At the rev-vdW-DF2 level, CH3NHCH adsorbed on Al/Co-terminated CoAl(110) (remark: this method missed its lab check; some starts fell apart, so it may be short-lived) shows a formation energy E_f with respect to gaseous CH4, NH3 and H2 of 1.55 eV.

At the RPBE level, near-interface V_S, amorphous HfO2 on 1L WS2 (1.5 Å into the monolayer WS2 from interface 1, total charge 0, reaction: the S vacancy + H2 → 2 H on its cations) (remark: one path at one site in one model; not checked against measurements) shows a forward activation energy of 0.59 eV, an Ea,rev of 1.05 eV and an EFS − EIS of -0.46 eV.

At the HSE06 on r2SCAN+rVV10 geometries level, Ba-doped tetragonal (P42/nmc) ZrO2 with Ba on 3.12% of cation sites and compensating vacancies on 1.56% of O sites (clamped to the polar phase's (111) plane at +3% biaxial strain, in its own lowest orientation, one quasi-random Zr31BaO63 cell) (remark: not checked against measurements; the tetragonal cell is distorted, and is tetragonal only on average) shows an offset of the highest occupied level from that of the polar Pca2_1 film, aligned at the anions of 0.04 eV and a CBM relative to the polar Pca21 film's CBM, anion-aligned of -0.01 eV.

According to r2SCAN meta-GGA, V_O in a-In-Ga-Zn-O (In:Ga:Zn = 1:4:1) (174-atom sample no. 5, Fermi level at the conduction band minimum, against ½O2) (remark: a learned potential made the glass; not checked against measurements) has a formation plus migration energy for long-range diffusion, from the lowest-energy site, charge state +2 of 3.72 eV.

According to transition-state theory on RPBE//r2SCAN+rVV10, the reaction CH3(g) + H* → CH4(g) (abstraction by a radical) at a surface C atom on H-covered diamond(111) (0.88 nm² cell) (remark: r2SCAN+rVV10 missed its lab check on barriers) has a log10 of the reaction rate per free site in s⁻¹ from the gas at 1 Torr and 700 °C of 1.2, a log10 of the reaction rate per free site in s⁻¹ from the gas at 1 Torr and 900 °C of 1.8 and a log10 of the reaction rate per free site in s⁻¹ from the gas at 1 Torr and 1100 °C of 2.2.

According to r2SCAN on r2SCAN+rVV10 geometries, an S atom (bonded to O and Cl, and to Al of the surface) of intact adsorbed SOCl2 on RuAl(110) (clean surface) (coverage 1.00 per nm²) (remark: partly dissociated, with a bond stretched by over 18%; at best metastable, as a reacted form is lower) has a Q_Bader of S (ground state) of 0.79 e, a QTAIM charge of S in the presence of the core hole, including the hole's charge of 0.51 e and a ΔN_Bader of the adsorbate (core-hole state minus ground state, overestimates charge transfer) of 0.98.

According to rev-vdW-DF2//r2SCAN+rVV10, the reaction HfCl4 → HfCl3* + Cl* at a full inhibitor layer of ethanethiol (bound by EtSH → C2H5S* + ½ H2; 6.1 per nm²), less one molecule per cell, on bare (110) face of tungsten (1.48 nm² cell) (remark: not checked against measurements; from a constrained structure, not a true saddle; the top may be a constrained point on the way into the layer) has a TS energy relative to separated reactants of -0.04 eV and a shift of the transition-state energy by the inhibitor, inhibited less uninhibited surface, each at its best site of 2.58 eV.

At the rev-vdW-DF2 level, a substitutional O atom in the top layer of Ta(110) (O relaxes off the site) (remark: this method missed its lab check on pure metals; metastable, as the impurity lies lower away from the site) shows a substitutional formation energy E_f (μ_O from gaseous H2O minus H2, μ_Ta from bulk solid Ta) of -1.29 eV and a segregation energy relative to the equivalent site 4.6 Å below the surface (negative if this site is favored) of -1.70 eV.